1. α-quartz SiO2(0001) with 9.7 geminal silanols per nm², after adding 2.8 HCl per nm², one impact of a neutral 25 eV Ar atom, incident along the normal, on a line that passes 1.88 Å from Cl 2.1 Å above the top and 0.48 Å from H 0.6 Å above the top, slab at 0 K, depths below the host's highest atom, negative above it: r2SCAN molecular dynamics (remark: the total energy wasn't well conserved; one trajectory, not a mean) slab KE at t = 365.9 fs 5.62 eV, slab KE at t = 446.7 fs 4.61 eV
2. HfO2(-111) (monoclinic, fluorinated, F coverage 18.3 nm⁻²), surface Hf atom (bonded to 4 F and 4 O; 2.2 Å below the adsorbate-free surface's top heavy atom) beside intact adsorbed CF3COOH, coverage 0.76 per nm²: PBEsol ΔSCF on r2SCAN+rVV10 geometries (remark: its lab check passed, but had no case like this; the surface is metastable, as it has a lower form; a bond of the surface opens; less sure for a transition metal in a compound) Hf 4f7/2 binding energy shift relative to the substrate peak 0.91 eV
3. α-Al2O3 [R-3c, rhombohedral], nearest-neighbor Y_Al–Zr_Al pair, charge +1, atom: O with 2 Al at 1.87 to 1.88 Å, 1 Zr at 2.12 Å and 1 Y at 2.35 Å, 2.1 Å from the defect: HSE06 ΔSCF on r2SCAN geometries (remark: such values missed their lab check) O 1s binding energy shift with respect to the pristine bulk 0.12 eV
4. fluorine-assisted abstraction Si2H6* + F* → SiH3SiH2* + HF* on Ir(211) precovered with 12.8 F per nm², 1.09 nm² cell: RPBE//rev-vdW-DF2 (remark: not checked against measurements; the layer rearranges into a higher form than its reference, and a lower one may exist; a pose with a barely broken bond is lower; an adsorbed state may be short-lived; it may split as it lands; an adsorbate has partly split) ΔE_rxn (species adsorbed separately) -0.83 eV
5. β-Si3N4 [P63/m], Ge on Si's site next to Ge on Si's site, net spin 1 μB at charge -1 and 0 μB at charge -2, in a metastable form at charge -2: HISS (remark: one charge is never the lowest (negative U); such values missed their lab check) free-to-bound emission linewidth at 0 K (hole capture in charge state -2) 0.68 eV
6. H interstitial in 3:1:2 (In:Al:Zn) amorphous In-Al-Zn oxide, 154-atom sample no. 1, Fermi level at the conduction band minimum, against ½H2: hybrid DFT (HSE06) (remark: a learned potential made the glass; the activation energy is too high, to judge by measurements on In-Ga-Zn oxides) ΔE_f(min) + ΔE_m(long-range) for charge state +1 0.27 eV
7. free-standing (010) slab of polar orthorhombic (Pca21) Hf0.5Zr0.5O2 with 6 cation layers, polar axis c, Hf and Zr in alternate planes, 2×1 cell, bare, doped with 2 N for O and 1 O vacancy per 53 Å² cell, dopants in the outermost cation layer: one-shot HSE06 on r2SCAN+rVV10 orbitals and geometries (remark: not checked against measurements) E_sol (NH3 in, H2O out) 2.466 eV per N
8. amorphous InGaZnO4 (cooled at 3 K/ps), O atom (bonded to 1 In, 2 Ga and 1 Zn; 3.37 Å from the defect) at an O vacancy with one H 3.6 Å away (charge -1; as H on metal; the missing O was bonded to 2 In and 1 Zn; the metals nearest to the vacant site are Zn at 1.4 Å, Ga at 1.5 Å, In at 2.4 Å, Zn at 2.9 Å and Zn at 3.5 Å): DFT (r2SCAN) (remark: such values missed their lab check; a learned potential made the glass; metals trap two of the electrons, and in HSE06 such forms are almost never as stable as charge +1) nuclear quadrupole coupling constant C_Q of ¹⁷O -2.14 MHz, EFG asymmetry parameter η 0.27
9. AlI3* → AlI2* + I* on Al/Ir-terminated IrAl(110) with 2.9 preadsorbed CH2CHCH2 per nm², 1.02 nm² cell: RPBE//rev-vdW-DF2 (remark: the saddle has no imaginary mode on a rigid slab) transition-state energy relative to the adsorbed reactant 0.41 eV, saddle-point energy with respect to the gaseous reactant -0.21 eV, change in apparent activation energy relative to the clean surface, both measured from the gas phase 1.69 eV
10. interstitial Sb in amorphous BN with sp²-hybridized bonding, mean over cells' lowest sites: r2SCAN+rVV10 on r2SCAN geometries (remark: not checked against measurements; the glass is a bond-switching model; inside a band) ε(3+/2+) − E_v -0.46 eV
11. Ru(0001) slab with an ordered (2×2) overlayer of O adatoms in threefold hcp positions (¼ monolayer), surface Ru atom (bonded to 9 Ru, and to C of the adsorbate; 1.1 Å below the adsorbate-free surface's top heavy atom) beside intact adsorbed CpH, coverage 0.99 per nm²: RPBE ΔSCF on r2SCAN+rVV10 geometries (remark: its lab check passed, but had no case like this; a bond of the surface opens) Ru 3d5/2 BE (vs. E_F, one-point calibration to experiment) 279.64 eV, Ru 3d5/2 binding energy shift relative to the substrate peak -0.35 eV
12. 4H-SiC, Rh_i, 4H polytype, charge +2, spin 1/2, about Cs symmetry, nucleus: Si with 4 C at 1.87 to 1.89 Å, 3.74 Å from the atom with the most spin: hybrid DFT (HSE06) (remark: the isotropic part lacks core polarization) eigenvalue of A(²⁹Si) closest to zero -17.0 MHz, intermediate-magnitude principal value of the ²⁹Si hyperfine tensor -17.2 MHz, ²⁹Si A-tensor eigenvalue of greatest magnitude -23.4 MHz
13. oxygen vacancy in amorphous In–Sn–O (In:Sn = 5:1): HSE06 (relaxed in HSE06) (remark: a learned potential made the glass; not checked against measurements) site-to-site spread (SD) of the lowest single-jump vacancy barrier, q = +2 0.42 eV
14. SnH3Cl + AlH3 → SnH4 + AlH2Cl (gas-phase ligand exchange): PW6B95-D3(BJ)//ωB97X-D3(BJ) (remark: not checked against measurements) enthalpy of the singlet transition state relative to the separated reactants at 298 K -48.7 kJ/mol
15. interstitial H in amorphous In-Hf-Zn oxide (In:Hf:Zn = 3:1:2), Fermi level at the conduction band minimum, against ½H2: DD-PBE0 (remark: a learned potential made the glass; not checked against measurements) sample-to-sample standard deviation of E_form at the most favourable site, charge state +1 0.19 eV, sample-to-sample standard deviation of the defect formation energy at the lowest-energy site (q = -1, only hydride configurations counted at q = -1) 0.19 eV
16. O_i defect in amorphous In-Ga oxide, cation ratio In:Ga = 3:1, at a site where it rests at charge 0 as a peroxide ion, with O bonded to Ga at 2.07 Å, In at 2.25 Å, In at 2.61 Å, and O bonded to In at 2.05 Å, In at 2.19 Å, Fermi level at the conduction band minimum, against ½O2: hybrid DFT (HSE06) (remark: a learned potential made the glass; not checked against measurements, and a related check on crystals missed; one site in one model; includes a lasting rearrangement of the glass) charged-state formation energy (q = -2) -0.11 eV
17. a-In–Ga–Zn–O with cation ratio In:Ga:Zn = 2:1:1, O atom (of a hydroxyl; neighbours In at 2.08 Å (which has 6 O), In at 2.29 Å (6 O), In at 2.51 Å (7 O); H at 0.982 Å; 0.98 Å from the defect) at interstitial H (charge +1; as a hydroxyl; nearest metals Zn at 2.5 Å, In at 2.5 Å, Ga at 2.7 Å, In at 2.7 Å and In at 2.9 Å): LAK with a full core hole on r2SCAN geometries (remark: such values missed their lab check; a learned potential made the glass; includes a lasting rearrangement of the glass) O K-edge absorption onset shift relative to the same atom without the defect 1.99 eV, O K-edge NEXAFS centroid shift referenced to the same atom without the defect 0.86 eV
18. pristine Mo(110), surface Mo atom (bonded to H and 10 Mo; level with the adsorbate-free surface's top heavy atom) beside intact adsorbed Hf(NEt2)4, coverage 0.65 per nm²: r2SCAN+rVV10 bond distance R(Mo–H) 2.15 Å, shortest Mo-Mo bond distance 2.64 Å, upper end of the Mo–Mo bond-length range 3.19 Å
19. bond cleavage in CH3OH* yielding CH3O* and H* on the (111) facet of Rh after preadsorption of 1.9 C5H4Et per nm², 1.57 nm² cell: RPBE//rev-vdW-DF2 transition-state energy relative to the adsorbed reactant 1.10 eV, activation energy of the reverse reaction from the separately adsorbed products 0.67 eV
20. amorphous-phase Ga2O3, Ga atom (bonded to 4 O; 3.29 Å from the defect) (the higher in coupling of 2 such) at interstitial H (charge -1; as H on metal; nearest metals Ga at 1.6 Å, Ga at 1.8 Å, Ga at 3.3 Å, Ga at 3.3 Å and Ga at 3.4 Å): LAK on r2SCAN geometries (remark: such values missed their lab check; a learned potential made the glass; usually not the lowest form at this charge; the sign means little, as η is near 1) ⁷¹Ga quadrupolar coupling constant C_Q 26.9 MHz
21. O vacancy near the interface of Hf0.5Zr0.5O2 on SiO2 on Si(001), 1.7 Å into the amorphous Hf0.5Zr0.5O2 from interface 2, the first interface of SiO2 with Hf0.5Zr0.5O2, at a site bonded to 3 Hf: hybrid DFT (HSE06) (remark: one site in one model) net spin magnetic moment in charge state +2 0.00 μB, shortest Hf–Hf internuclear distance across the vacancy with defect charge q = +2 3.59 Å
22. amorphous In-Ga oxide (In:Ga = 1:1), metal with a share of the trapped electrons at an O vacancy holding one H (charge -1; with two electrons trapped on metals): HSE06 on r2SCAN geometries (remark: such values missed their lab check, which had only other elements; a learned potential made the glass; some sites may ionize in a larger cell; some sites aren't minima in HSE06; some sites include a lasting rearrangement of the glass; most sites are probably less stable than at charge +1) average magnitude of C_Q = e²qQ/h for ¹¹⁵In over 36 sites where the species is In 305 MHz, min abs(C_Q) for ¹¹⁵In over 36 sites where that atom is In 135 MHz, magnitude of the ¹¹⁵In NQCC C_Q, highest of 36 In-occupied sites 532 MHz, SD (1σ) of abs(C_Q) for ¹¹⁵In over 36 In sites 92 MHz, mean magnitude of the ¹¹⁵In quadrupolar coupling constant C_Q over the 3 sites coordinated by 2 O 439 MHz, mean magnitude of the ¹¹⁵In quadrupolar coupling constant C_Q over the 9 sites coordinated by 3 O 300 MHz
23. gas-phase ligand exchange In(CH3)3 + Si(CH3)3(N(CH3)2) → In(N(CH3)2)(CH3)2 + Si(CH3)4: PBE0-D3(BJ)//ωB97X-D3(BJ) (remark: not checked against measurements) reaction enthalpy ΔH_r (298 K) 9.5 kJ/mol
24. amorphous Ga-Zn oxide (Ga:Zn = 1:2), Zn atom (bonded to 4 O; 2.61 Å from the defect) at interstitial H (charge +1; as a hydroxyl; nearest metals Zn at 2.5 Å, Ga at 2.5 Å, Zn at 2.6 Å, Zn at 2.9 Å and Zn at 3.1 Å): DFT (r2SCAN) (remark: such values missed their lab check; a learned potential made the glass) ⁶⁷Zn quadrupolar coupling constant C_Q -31.1 MHz, EFG asymmetry parameter η 0.45
25. initially clean TiN(100) with 5.6 H atoms added per nm², recoil ejection of TiH from the surface, kick along the outward normal to the group TiH as a whole with ligands that it shared with its neighbours, which has 4 Ti-N and 3 H-Ti bonds to the surface and whose Ti lies 2.37 Å below the highest atom, 0.71 nm² cell at 0 K, one trajectory after a recoil of 9.044 eV: r2SCAN molecular dynamics maximum attractive force on the departing TiH 4.66 eV/Å, height gain of the TiH at peak restoring force 1.74 Å, polar emission angle of TiH on clearing the surface 31 deg, lateral center-of-mass kinetic energy of TiH upon detachment from the surface 0.17 eV, rotation-vibration kinetic energy of the TiH fragment as it breaks free of the surface 0.06 eV, kinetic energy E_k of the slab as the TiH comes free of the surface 0.82 eV
26. rutile TiO2 [P42/mnm, tetragonal], Rh_Ti, net spin 1 μB at charge 0 and 0 μB at charge -1: r2SCAN + one-dimensional multiphonon theory with HSE06 coupling (remark: depends on the cell's size; other routes probably dominate; such values missed their lab check badly, and real capture can be far faster) σ_n(T = 300 K) for direct multiphonon capture of an electron at a defect of charge 0 3.8e-22 cm²
27. N on O's site near the interface of amorphous HfO2 on amorphous InGaZn4O7, 1.9 Å into the amorphous InGaZn4O7 from interface 2, at a site bonded to 1 Ga + 1 In + 2 Zn: hybrid DFT (HSE06) (remark: one site in one model) net spin magnetic moment in charge state +3 0.00 μB, length of the shortest bond formed by the N atom, with O, charge state +3 1.370 Å, intrinsic atomic orbital (IAO) partial charge of N in charge state +3 -0.22 e
28. HCl attack on an InF2(H2O)-OIn(OH)2(H2O) cluster representing In2O3 with In–O bond rupture in aqueous medium, 3 further explicit waters, etchant at 1 mol/L, its parts already together, a path on which the metal first binds the new group: ωB97M-V/C-PCM//B3LYP-D4 (remark: this method missed its lab check; includes the metal's uptake of water; the metal may hold too few waters; forms with a further bridge, which can be much lower, were left out) free energy of the In–Cl bond-forming transition state TS1 relative to the isolated reactants at 25 °C -122.2 kJ/mol, relative free energy of the pre-cleavage intermediate carrying a new non-aqua ligand on the metal (25 °C, sum of isolated reactants set to zero) -173.7 kJ/mol, free energy of the second transition state (In–O bond breaking) relative to the isolated reactants at 25 °C -131.9 kJ/mol, G_rel of the product complex (25 °C, reference: infinitely separated reactants) -142.4 kJ/mol
29. rutile SnO2 [P42/mnm], Nb on Sn's site next to a vacancy of Sn, in the lowest form on its migration path: DFT (PBEsol) (remark: not checked against measurements) relaxation volume (charge state -3, electron reservoir at the VBM) 7.2 Å^3, trace of the relaxation volume tensor for q = -3, E_F at the CBM -18.6 Å^3
30. Ge(111) surface with each topmost Ge atom bonded to one H atom, etch step (*Ge)SiI3 + HF(g) → *GeH + SiI3F(g) (HF breaking the last Si-Ge back bond), 1.25 nm² cell: HSE06-D3(BJ)//r2SCAN+rVV10 (remark: its k-points omit Γ, so the gap may be too wide) calculated gap between the highest occupied and lowest unoccupied levels of the thin slab before reaction, including surface states 1.82 eV, highest occupied level of the slab relative to the vacuum level before reaction -5.10 eV, lowest unoccupied level of the slab relative to the vacuum level before reaction -3.28 eV, calculated E_gap (thin slab, incl. surface states, TS) 1.62 eV, calculated post-step slab gap (thin slab, incl. surface states, free of gaseous products) 1.82 eV, vacuum-referenced energy of the slab's highest occupied state after reaction and desorption of any volatile product -4.87 eV